## Zn0.5625Cd0.4375S/MgS0.9375Se0.0625 on GaAs(001)
HSE06 + SOC results
electron barrier from the first layer into the second: 0.922 eV
hole barrier from the first layer into the second: 0.830 eV
computed first layer's gap: 2.596 eV
computed second layer's gap: 4.348 eV